First-principles data

compound & symmetry & system & theory & remark & result \\
\hline
a free-standing (111) film of 5 cation layers cut from polar orthorhombic (Pca21) Hf0.5Zr0.5O2 & - & polar axis c, Hf and Zr in alternate planes, with 1 × (O added as a peroxide) on each face per 45 Å² cell & r2SCAN+rVV10 & not checked against measurements & spacing between cation layers 1 and 2 (counted from the polarization's positive face) 2.989 Å; spacing between cation layers 2 and 3 (counted from the polarization's positive face) 2.963 Å; spacing between cation layers 3 and 4 (counted from the polarization's positive face) 2.962 Å; spacing between cation layers 4 and 5 (counted from the polarization's positive face) 2.973 Å \\
reaction Rh(acac)3* + H* → Rh(acac)2* + Hacac* on Al/Rh-terminated RhAl(110) & - & Hacac: acetylacetone (enol), acac: acetylacetonate & rev-vdW-DF2 & this method puts whole depositions too far uphill & reaction energy (each species adsorbed separately) -1.83 eV \\
AlHMe2 adsorbed on bare Rh(111) & - & non-dissociative adsorption, θ = 1.01 nm⁻² & r2SCAN+rVV10 & at best metastable, as a reacted form is lower in r2SCAN+rVV10 & deformation energy of the surface 0.35 eV; deformation energy of the adsorbate 3.28 eV; interaction energy of the deformed adsorbate and surface -6.17 eV; nonlocal dispersion term of the adsorption energy -0.51 eV \\
Ru(0001) (clean surface) & - & surface Ru atom (bonded to 9 Ru, and to S of the adsorbate; level with the adsorbate-free surface's top heavy atom; one of 2 alike) beside reacted BuSH (split into C4H9S (on Ru) and H (on Ru)), areal coverage of 0.99 per square nanometer & r2SCAN ΔSCF on r2SCAN+rVV10 geometries & its lab check passed, but had no case like this; other products may be lower & core-level Ru 3d5/2 binding energy (from the Fermi level, calibrated to one measured line) 279.71 eV; core-level Ru 3d5/2 binding-energy shift (relative to the substrate's own line) -0.28 eV; initial-state part of the Ru 3d5/2 shift (relative to the substrate's own line) -0.25 eV; final-state (screening) part of the Ru 3d5/2 shift (relative to the substrate's own line) -0.03 eV \\
Al2O3 & R-3c & corundum lattice, balanced biaxial tensile strain parallel to (11-20), unconstrained out of plane & r²SCAN & - & volume change (at 0.8% biaxial strain) 1.2 %; volume change (at 2% biaxial strain) 2.9 %; volume change (at 4% biaxial strain) 5.8 %; volume change (at 6% biaxial strain) 8.6 %; volume change (at 8% biaxial strain) 11.4 % \\
Ta2Si & I4/mcm & exchange of a host Ta atom with a neighboring Ta vacancy, 3.23 Å hop along (0, -0.33, 0.5) in fractional coordinates & LAK + a wind-force scattering model & the same calculation in r2SCAN missed its lab check; its sign is often wrong in transition metals & electron-wind coefficient K, the wind's effective charge times the resistivity (negative if pushed along the electron flow) (current along the jump) -73 μΩ cm \\
F⁺ fragment ion production via e⁻ + BF2(OH2) → BF(OH2) + F⁺ + 2e⁻ in the gas phase & - & - & PBE0-D3(BJ)//ωB97X-D3(BJ) & not checked against measurements; a ligand is only loosely held, with no true bond & thermochemical threshold energy at 0 K 22.67 eV \\
a-Ga-Zn-O (cation ratio Ga:Zn = 2:1) & - & O atom (bonded to 1 Ga and 2 Zn; 3.50 Å from the defect) at interstitial H (charge +1; as a hydroxyl; nearest metals Zn at 2.3 Å, Ga at 2.4 Å, Zn at 2.6 Å, Zn at 2.8 Å and Ga at 3.1 Å) & r²SCAN & such values missed their lab check; a learned potential made the glass; the sign means little, as η is near 1 & quadrupole coupling C_Q of ¹⁷O -3.50 MHz; field-gradient asymmetry η 0.99 \\
InGaZnO4 (amorphous, low density, 5.24 g/cm³) & - & Ga atom (bonded to 4 O; 1.99 Å from the defect) at an O vacancy (charge +2; the missing O was bonded to 1 In and 2 Ga; nearest metals Ga at 1.9 Å, Ga at 2.0 Å, In at 2.6 Å, In at 3.0 Å and Zn at 3.5 Å) & r²SCAN & not checked against measurements; a learned potential made the glass; without the cell's charged background, about 0.2 eV higher per unit of positive charge; with the core hole its sign may differ & initial-state Ga 1s binding-energy shift (relative to its element's mean in the defect-free film) 0.77 eV; initial-state Ga 1s binding-energy shift (relative to the same atom without the defect) 0.76 eV \\
monoclinic ZrO2 & P21/c & Sn(Zr), ground-state structure at each charge state q & DD-r2SCAN & not checked against measurements & relaxation volume (charge -2, Fermi level at the valence band top) 16.1 Å³; relaxation volume (charge -2, Fermi level at the conduction band bottom) 15.5 Å³; slope of the formation energy with tensile biaxial strain in the (001) plane (charge -2, Fermi level at the valence band top) -273 meV/%; slope of the formation energy with tensile strain under uniaxial stress along [100] (charge -2, Fermi level at the valence band top) -165 meV/% \\
ethanethiol on the clean Cu(100) surface & - & non-dissociative adsorption, θ = 0.99 nm⁻² & r2SCAN+rVV10 & - & deformation energy of the surface 0.09 eV; deformation energy of the adsorbate 0.02 eV; interaction energy of the deformed adsorbate and surface -1.19 eV; nonlocal dispersion term of the adsorption energy -0.34 eV \\
Cl_Si at the Σ3 (112)[1-10] STGB in fluorite-structured CoSi2 & - & area per solute atom of 1.04 nm² & GGA-PBEsol & not checked against measurements; the fracture surfaces are metastable & Rice-Wang change in the work of separation per solute atom (negative if embrittling) (solute at its most stable site on either fracture surface) -3.14 eV \\
decomposition of surface-bound CH3CHCH2 to surface-bound CH2CHCH2 and hydrogen adatom on Mo(110) & - & - & r2SCAN+rVV10//rev-vdW-DF2 & not checked against measurements & reaction energy (each species adsorbed separately) -0.79 eV \\
H-covered Si(100)-p(2×1) with all dimers doubly occupied (one H per dimer Si) & - & C atom (in C4H10AlO; bonded to 3 H and Al) of the adsorbed product of the step Si-H* + AlMe2(OiPr) → Si-AlMe(OiPr)* + CH4, areal coverage of 0.85 per square nanometer & HSE06 ΔSCF on r2SCAN+rVV10 geometries & not checked against measurements; the product may have lower forms & core-level C 1s binding-energy shift (relative to C bonded to 3 H and Al in gaseous AlMe2(OiPr)) -1.18 eV \\
polar orthorhombic (Pca21) ZrO2 with La on 12.5% of the cation sites and Ta on 12.5% of the cation sites & - & stress-free, one quasi-random Zr24La4Ta4O64 cell, single domain, axis 1 the long one and 3 along the polarization as counted from fluorite & LDA & not checked against measurements; functionals disagree widely & piezoelectric constant d33,f of a clamped film (along c) -4.49 pm/V \\
rutile GeO2 & P42/mnm & H(i), ground-state structure at each charge state q & HSE & not checked against measurements & lowest principal value of the elastic dipole (positive if it expands the crystal) (charge +1, Fermi level at the valence band top) -1.6 eV; middle principal value of the elastic dipole (positive if it expands the crystal) (charge +1, Fermi level at the valence band top) 4.0 eV; highest principal value of the elastic dipole (positive if it expands the crystal) (charge +1, Fermi level at the valence band top) 11.3 eV \\